{"formula": "Hf2TiCo3Ge2Si", "sg": "Pm", "xc": "MACE-MPA-0 (machine-learned potential)", "volume [Å³ per atom]": 15}
{"formula": "GaAlN₂", "sg": "P3m1", "case": "point defect In(Ga) (site 1 of 2), 1-in-8 replacement", "xc": "MACE-MPA-0 (machine-learned potential)", "substitution energy [eV]": 1.7}